First-principles data

Compound & Space group & System & Theory & Result & measured \\
\hline
Ir10Co8Mn2B & P6_3/mmc & - & DFT-r2SCAN & atomic volume 13.0 Å³ per atom & - \\
Al3Li3K6Sb2As4 & C2/c & - & r2SCAN+rVV10 & crystallographic density D_x 3.10 g/cm3; energy relative to the most stable decomposition products 8 meV per atom; cohesive energy 2.94 eV per atom & - \\
SnWO4 & Pnna & - & DFT-HSE06 & formation energy per atom -1.83 eV per atom & SnWO4 (phase not stated): formation enthalpy = -1163 kJ/mol (298 K) \\
AlB2 & P6/mmm & - & DFT-r2SCAN & atomic volume 8.5 Å³ per atom & - \\
In5Bi2 & C2/m & - & r2SCAN+rVV10 & net spin moment 0.00 Bohr magnetons per atom & - \\
Heusler AlZrNi2 & - & - & DFT-r2SCAN & formation energy per atom -0.61 eV per atom & - \\
TiLaSrN3 & C2/c & neutral N-site vacancy & DFT-r2SCAN & change in net magnetic moment per vacancy 1 Bohr magnetons & - \\
CsSc8Ge2S8 & P2/m & - & DFT-r2SCAN & atomic volume 22.8 Å³ per atom & - \\
La2LiSbO6 & P2_1/c & ion: Cu, by: interstitial, directions: 1 & HSE06 (on a learned potential's structures, which DFT didn't relax again where its forces were small, with any size correction from that potential's own relaxations, and in HSE06's lattice) & HSE06 migration barrier of interstitial Cu along the lowest-energy path 1.49 eV & - \\
Sn4NiLiNa3O12 & P2/m & - & DFT-HSE06 & computed E_g^dir 2.76 eV & - \\
SrLa2O4 & R-3m & - & r2SCAN+U & shear modulus 41 GPa; Young's modulus (Y) 109 GPa & - \\
Al2Mg2Ba2Li2GeSiN8 & C2 & - & DFT-r2SCAN & electronic dielectric permittivity ε_el (r2SCAN meta-GGA) 4.89 & - \\